First-principles data

According to harmonic transition-state theory on optB88-vdW//rev-vdW-DF2, the reaction Si(CH3)(OC(CH3)(CHC(CH3)(O)))* → acac* + SiCH3* on Ru(0001) (acac: acetylacetonate) (remark: the same calculation in rev-vdW-DF2 missed its lab check on barriers) has a log10 of the forward rate constant in s⁻¹ (200 °C) of 7.8, a log10 of the forward rate constant in s⁻¹ (300 °C) of 8.8, a log10 of the forward rate constant in s⁻¹ (400 °C) of 9.6 and a log10 of the backward rate constant in s⁻¹ (300 °C, per site at unit coverages) of 8.3.
According to harmonic transition-state theory on rev-vdW-DF2, the reaction SiH2OC(CH3)(CHC(CH3)(O))* → acac* + SiH2* on Co/Si-terminated CoSi(100) (acac: acetylacetonate) (remark: this method missed its lab check on barriers; further bonds break past the saddle) has a log10 of the forward rate constant in s⁻¹ (200 °C) of 1.3, a log10 of the forward rate constant in s⁻¹ (300 °C) of 3.4, a log10 of the forward rate constant in s⁻¹ (400 °C) of 4.9 and a log10 of the backward rate constant in s⁻¹ (300 °C, per site at unit coverages) of 7.5.
According to harmonic transition-state theory on RPBE//rev-vdW-DF2, the reaction SiO* → O* + Si* on Al-terminated RuAl(100) has a log10 of the forward rate constant in s⁻¹ (200 °C) of 2.4, a log10 of the forward rate constant in s⁻¹ (300 °C) of 4.3, a log10 of the forward rate constant in s⁻¹ (400 °C) of 5.6, a log10 of the backward rate constant in s⁻¹ (300 °C, per site at unit coverages) of 3.7 and a log10 of the reaction probability per collision from the gas (300 °C) of 0.0.
According to harmonic transition-state theory on r²SCAN+rVV10//rev-vdW-DF2, the reaction MoOCl3* + Si* → MoOCl2* + SiCl* on the Mo(110) surface (remark: the same calculation in rev-vdW-DF2 missed its lab check on barriers) has a log10 of the forward rate constant in s⁻¹ (200 °C, per site at unit coverages) of -1.6, a log10 of the forward rate constant in s⁻¹ (300 °C, per site at unit coverages) of 1.0, a log10 of the forward rate constant in s⁻¹ (400 °C, per site at unit coverages) of 2.7 and a log10 of the backward rate constant in s⁻¹ (300 °C, per site at unit coverages) of 5.6.